- TiPdPt [#62]: r2SCAN calculated band gap with spin-orbit coupling 0.00 eV
- Sc8P4S3 [C2/m]: r2SCAN volume 19 Å³/atom
- NaBa₂LaF₈ [#119]: r2SCAN electrons per atom (filled shells, F 2p) 5.7, band centre from the valence band top (filled shells, F 2p) -0.80 eV
- Sr₇Ir₄O₁₉ [#2]: r2SCAN shifted to the HSE06 gap refractive index at long wavelengths 2.62, electronic permittivity 6.89, refractive index at 589 nm 3.54, birefringence at long wavelengths 0.145, birefringence at 589 nm 0.984, onset of direct absorption at 1 per μm 1.92 eV